Calculated properties

Formula & Symmetry & Functional & V/N [Å3/atom] \\
\hline
Ti3AuSb5 & C2/m & r2SCAN+rVV10 & 21.6 \\
MgGeTeO6 & P312 & r2SCAN+U+rVV10 & 10.7 \\